Within r²SCAN, the (001) surface of V3Mn3C4 (space group C2/m) is found to have a vacuum work function of 4.45 eV. MgB26 (space group P-4n2) was studied in SCAN, where its formation enthalpy equals 0.01 eV/atom. Within r²SCAN, TiSi2N4 (space group Fd-3m) is found to have a volume of 9.2 Å3/atom. CaLa2Po4 (space group P2/m) was studied in r²SCAN, where its volume equals 40.9 Å3/atom. CuZn2MnInO5 (space group R3m) was studied in r²SCAN+U, where its maximum magnetic moment on an individual atom equals 3.96 Bohr magnetons, its saturation magnetization equals 0.00 T and its energy by which FM order is favored over the best competing order equals -117 meV per magnetic atom. Al3SiBC4 (space group R3m) was studied in r²SCAN, where its formation enthalpy equals -0.15 eV/atom. Within HSE06, SiTe4 (space group P-4) is found to have a calculated E_gap of 1.03 eV. Within r²SCAN, Ti2NbAl2 (space group C2/m) is found to have a volume of 16.5 Å3/atom. Within r²SCANh, β-LiGaO2 is found to have a formation enthalpy of -2.24 eV/atom. rock salt GdN was studied in r²SCAN, where its B0 equals 159 GPa. Within r²SCAN, SrW5Si3 (space group Pmma) (remark: the magnetic order is undecided) is found to have a maximum magnetic moment on an individual atom of 0.08 Bohr magnetons, a saturation magnetization of 0.01 T, a modulus of the electron spin polarization P(EF) of 3 % and an energy by which FM order is favored over the best competing order of 1 meV per magnetic atom. Within r²SCAN+U, Fe3O5 (space group P21/c) is found to have a volume of 12.5 Å3/atom. MnB4O7 (space group Cmcm) was studied in r²SCAN+U, where its G equals 125 GPa and its modulus of elasticity in tension equals 315 GPa. Within r²SCAN, AgAlTe2 (space group I-42d) is found to have a calculated density of 5.27 g/cm3, an E_hull (compound itself excluded from the hull) of -46 meV/atom and a cohesive energy of 3.19 eV/atom. Within G₀W₀@HSE06, Cu2Zn2MnSnO6 (space group Pm) (start: HSE06) is found to have a QP energy gap Eg from HSE06-based G0W0 of 2.06 eV, a minimum spin-conserving direct band gap (HSE06+G0W0) of 2.22 eV, a CBM spin splitting ΔE_CBM (G₀W₀/HSE06) of 0.00 eV and a VBM spin splitting (G0W0, HSE06 starting point) of 0.00 eV. Within r²SCAN+rVV10, Al2GeSb2 (space group Imm2) is found to have a total magnetic moment per atom of 0.00 μB/atom.